Calculated properties

pyrite-type ZnSe2 (space group Pa-3) by LDA (remark: doubtful: it includes the strain energy of another functional's geometry) → enthalpy of formation -0.31 eV per atom
TiCoNiSi6 (titanium cobalt nickel silicide) (space group P3m1), Ru-for-Co substitution, 1/4 substitution by RPBE (remark: doubtful: it includes the strain energy of another functional's geometry) → substitution energy E_sub 0.69 eV
Ti3W3Al2C4 (titanium tungsten aluminum carbide) (space group P-3m1) by GGA-PBEsol → D(E) averaged from about 0.4 eV below to about 0.4 eV above EF 0.421 states/eV per atom
TiSnS3Se (space group P3m1), neutral Sn-on-Se antisite, 24-atom cell by HSE → total spin moment per cell 2 Bohr magnetons, largest single-site spin moment (m_max) 0.644 Bohr magnetons